First-principles data

Task: estimate the rev-vdW-DF2 result for c-[C(C(C)(CH2))CHCHCCHCH] adsorbed on Ru(10-11).
Answer: shortest bond from adsorbate C to surface Ru 2.10 Å and longest C-C bond length within the adsorbate 1.51 Å